Computed values

Zr9Pd11 (I4/m), P = 16 GPa by r²SCAN → DOS near E_F (about ±0.4 eV) 0.759 states/eV per atom